{"formula": "H_i in a-SnO2", "case": "156-atom model no. 1, E_F = E_CBM, chemical potential from ½H2", "xc": "HSE06 (relaxed in HSE06)", "remark": "a learned potential made the glass; not checked against measurements; includes a lasting rearrangement of the glass", "E_form at the most stable site (OH beside 2 trapped e⁻, q = -1) [eV]": -0.73}